sapphire (Al₂O₃), Cd_{Al} center, q = -1 by r2SCAN → Cd off-centering distance d_off 0.30 Å
cubic diamond (C), Cd_{C} center, q = -2 by r2SCAN → Cd off-centering distance d_off 0.00 Å